Calculated properties

At the ωB97X-D3(BJ) level, the transition state of the gas-phase oxidative addition Rh(C2H4)(acac) + N2H4 → Rh(C2H4)(acac)(NH2)2 (singlet path; acac: acetylacetonate) (remark: spin-contaminated) shows a N–N distance of the bond being broken of 1.90 Å, a Mayer BO (N-N, breaking) of 0.59, a r(Rh–N) of the shorter forming bond of 1.98 Å, a shorter forming Rh-N bond, Mayer bond order of 0.69, a longer forming Rh-N bond length of 2.24 Å and a Mayer bond order for the longer incipient Rh-N bond of 0.50.
According to ωB97X-D3(BJ), an intermediate minimum on the potential energy surface for the gas-phase oxidative addition Ru(CH2CHCH2)2 + N2H4 → Ru(CH2CHCH2)2(NH2)2 (S = 0, new bonds formed and old bonds not yet broken) has a N···N separation for the bond broken by the reaction of 1.45 Å, a Mayer index for the N–N bond that undergoes scission of 1.01, a r_Ru–N (bond formed during the reaction) of 2.19 Å and a Mayer bond index of the Ru-N bond that the reaction creates of 0.25.